Task: estimate the PBEsol result for Rb2K2BeAsP (R3m, #160) (remark: doubtful).
Answer: average ε_∞ 4.610 and static refractive index n(0) averaged over directions 2.147

Q: What does PBEsol give for K4InI4Br (Cm, #8)?
A: The average ε_∞ is 3.604 and the static refractive index n(0) averaged over directions is 1.898.

Q: What does PBEsol give for ZnTe (R3m, #160) (remark: doubtful)?
A: The average ε_∞ is 8.826 and the static refractive index n(0) averaged over directions is 2.971.
Measurements on ZnTe (sphalerite, F-43m) find an electronic permittivity of 7.28. Measurements on ZnTe (zincblende, F-43m) find a refractive index of 2.8 (at 1030 nm).

Q: What does PBEsol give for InGaAlP3 (P63mc, #186) (remark: doubtful)?
A: The average ε_∞ is 9.868 and the static refractive index n(0) averaged over directions is 3.141.

Q: What does r²SCAN+D3(BJ)-ATM give for MgCdHg2Se4 (Pm, #6) (remark: doubtful)?
A: The average ε_∞ is 7.482 and the static refractive index n(0) averaged over directions is 2.735.

Task: estimate the PBEsol result for InSe (Pnnm, #58) (remark: doubtful: it relaxed to a cell whose proportions differ from the given one's by over 8%).
Answer: average ε_∞ 14.54 and static refractive index n(0) averaged over directions 3.813
When InSe (phase not stated) is measured, the electronic permittivity is 4.9 (along c).

Q: What does N12 give for NaGeAs (R3m) (remark: doubtful)?
A: The average ε_∞ is 12.48 and the static refractive index n(0) averaged over directions is 3.533.

Q: What does r2SCAN give for K2NaH3F6 (C2/m, #12)?
A: The average ε_∞ is 1.693 and the static refractive index n(0) averaged over directions is 1.301.